DFT results

r²SCAN run on interstitial Ru in amorphous SrTiO₃, defect charge +4, energetically preferred site of each cell, arithmetic mean over cells (remark: this method missed its lab check; a learned potential made the glass) finished: distance from Ru to its nearest neighbor = 1.85 Å